Calculated properties

## Lu3Ga5O12 (Ia-3d), at 300 K
r2SCAN results
wavenumber below which modes carry 50% of the heat in a polycrystal with 100 nm grains: 53 cm-1
wavenumber below which modes carry 90% of the heat in a polycrystal with 100 nm grains: 194 cm-1

## monoclinic LaAuSi3 (#10)
r2SCAN results
magnitude of CQ(Au): 195 MHz
maximum gold nuclear quadrupole resonance (NQR) frequency: 98.0 MHz

## monoclinic La8RuIr2Pt (#10), 193Ir Mössbauer spectrum
r2SCAN results
quadrupole splitting ΔEQ of Ir: -2.63 mm/s
Vzz at the Ir nucleus: -15.3 ×10²¹ V/m²
EFG asymmetry (Ir): 0.85

## orthorhombic ZnSb (100) with an orthorhombic BaH2 (100) overlayer
r2SCAN+rVV10 with HSE06 band edges results
valence-band edge of BaH2 above that of ZnSb: -1.91 eV
conduction-band edge of BaH2 above that of ZnSb: 1.31 eV

## In3AlN4 (Cm), interstitial In, in equilibrium with the phases into which the crystal would decompose
r2SCAN with HSE06 band edges results
remark: further charges may be stable
energy of defect formation with the Fermi level at the gap centre: 2.02 eV

## rhombohedral BaCaPtAl (#160)
r2SCAN+rVV10 results
magnitude of CQ(Al): 11.2 MHz
maximum aluminum nuclear quadrupole resonance (NQR) frequency: 3.37 MHz

## 24R-silicon carbide (#160)
r2SCAN results
highest linear electro-optical (Pockels) coefficient: 0.39 pm/V
maximum electro-optic figure of merit n³r: 6.78 pm/V
highest n³r normalized by the relative permittivity in the field direction: 0.67 pm/V

## quartz-type germanium dioxide, substitutional Y impurity at the Ge site paired with a substitutional Y impurity at the Ge site (Y(Ge)–Y(Ge))
HSE06 results
remark: Y_Ge–Y_Ge(-2) is lower with its parts further apart; Y_Ge–Y_Ge(-2) may not be converged
(0/-2) charge transition level above the VBM: 3.27 eV
(0/-2) charge transition level below the CBM: 2.28 eV

## CrRh4AuGa2 (P4/mmm)
r2SCAN results
Vzz at the Au nucleus: -6.91 ×10²¹ V/m²
EFG asymmetry (Au): 0.00
magnitude of CQ(Au): 91.4 MHz
maximum gold nuclear quadrupole resonance (NQR) frequency: 45.7 MHz

## K6HgBr8 (R-3)
r2SCAN+rVV10 results
magnitude of CQ(Hg): 3.67 MHz
maximum mercury nuclear quadrupole resonance (NQR) frequency: 1.84 MHz

## orthorhombic Ca2AgAu (#26)
r2SCAN results
Vzz at the Au nucleus: 13.1 ×10²¹ V/m²
EFG asymmetry (Au): 0.57
magnitude of CQ(Au): 174 MHz
maximum gold nuclear quadrupole resonance (NQR) frequency: 91.6 MHz

## rhombohedral V2PTe2 (#166)
r2SCAN + spin-orbit coupling results
μ_orb of V (spins ∥ [0.14 0.28 1]): -0.006 μ_B